Simulation summary

According to r2SCAN meta-GGA, amorphous Fe73B18Ni9 (remark: a learned potential made the glass) has a harmonic heat capacity at 500 K of 0.491 J/(g K) and a harmonic heat capacity at 600 K of 0.500 J/(g K).